Calculated properties

Tb3Pd4Ge4 (Immm) was studied in GGA-PBE, where its G equals 57.3 GPa and its Young's modulus E equals 147 GPa.
B2 P2 Si1 (R3m) (spin-paired calculation) was studied in r2SCAN meta-GGA, where its G equals 95 GPa and its Young's modulus E equals 234 GPa.
B2 Ho1 Ru3 (P6/mmm) was studied in GGA-PBE, where its G equals 107.7 GPa and its Young's modulus E equals 279 GPa.
F4 Pb1 Pd1 (I4/mcm) was studied in r2SCAN meta-GGA, where its G equals 18 GPa and its Young's modulus E equals 50 GPa.